First-principles data

According to r2SCAN, vanadium at the Ti position (site 2 of 2) in monoclinic SnTi₃C [C2/m, no. 12] (1 in 18) has an a-axis length of 8.376 Å, a unit-cell parameter b of 8.283 Å, a unit cell dimension c of 4.335 Å, an average nearest-neighbor distance at the 2-coordinate dopant site of 2.049 Å and a volume change per atom of -0.688 %.

At the r2SCAN level, hexagonal IrLa [P6₃/mmc, no. 194] shows an a-axis length of 4.480 Å, a unit cell dimension c of 5.772 Å, a calculated density of 10.96 g cm⁻³, a mean nearest-neighbor separation of 2.924 Å and a shortest nearest-neighbor distance of 2.886 Å.

At the r2SCAN level, hexagonal Al₃CrLa₂ [P6₃/mmc, no. 194] shows an a-axis length of 5.842 Å, a unit cell dimension c of 9.151 Å, a calculated density of 5.043 g cm⁻³, a mean nearest-neighbor separation of 3.002 Å and a shortest nearest-neighbor distance of 2.823 Å.

At the r2SCAN level, monoclinic TaMgCaN₃ [P2₁/m, no. 11] shows an a-axis length of 5.850 Å, a unit-cell parameter b of 3.138 Å and a unit cell dimension c of 7.804 Å.

At the r2SCAN level, Ni substituting for Ru in Sc4RuPd3 [P4/mmm] (1 in 4) shows an a-axis length of 3.228 Å, a unit cell dimension c of 13.36 Å, an average nearest-neighbor distance at the 8-coordinate dopant site of 2.760 Å and a volume change per atom of -0.168 %.

At the rev-vdW-DF2 level, CuSnS3 [P21/m] shows an a-axis length of 6.830 Å, a unit-cell parameter b of 3.597 Å, a unit cell dimension c of 9.301 Å, a calculated density of 4.120 g cm⁻³, a mean nearest-neighbor separation of 2.357 Å and a lattice angle β of the conventional cell of 100.8 degrees.

At the rVV10 level, trigonal NiFeTe [P-3m1, no. 164] shows an a-axis length of 4.059 Å, a unit cell dimension c of 7.746 Å, a calculated density of 7.275 g cm⁻³, a mean nearest-neighbor separation of 2.513 Å and an average spacing between adjacent layers of 7.746 Å.

At the r2SCAN level, trigonal Al₈YCa₃ [P3m1, no. 156] shows an a-axis length of 5.643 Å and a unit cell dimension c of 9.087 Å.

In experiments on Rb2O (Fm-3m), a = 6.742 Å (cubic). At the r2SCAN level, antifluorite Rb2O [Fm-3m] shows an a-axis length of 6.748 Å.

According to r2SCAN, orthorhombic Al₄Ni₂ScCa [Amm2, no. 38] has an a-axis length of 6.886 Å, a unit-cell parameter b of 4.014 Å and a unit cell dimension c of 9.803 Å.

According to r2SCAN, Au at the Ag position (Au_Ag) (11-fold site) in hexagonal Al₄Ag₆Y [P-6m2, no. 187] (1 in 18) has an a-axis length of 7.390 Å, a unit cell dimension c of 4.226 Å, an average nearest-neighbor distance at the 11-coordinate dopant site of 2.879 Å and a volume change per atom of -0.092 %.

At the r2SCAN level, orthorhombic ordered In₀.₆Ga₀.₄P [Imm2, no. 44] shows an a-axis length of 4.037 Å, a unit-cell parameter b of 20.20 Å and a unit cell dimension c of 5.745 Å.